one hydrogen atom introduced into the amorphous Ni50Zr50 structure (energetically preferred site, mean of the cells) was studied in r²SCAN (remark: a learned potential made the glass), where its distance from H to the nearest host atom equals 2.04 Å and its coordination number of H equals 4.